Computed values

velikite (Cu2HgSnS4); SOGGA; volume per atom 20.6 Å^3/atom
LuScO3 (Pnma), (100) surface, 5.6 Å film; r2SCAN+rVV10; E_vac − E_VBM 5.98 eV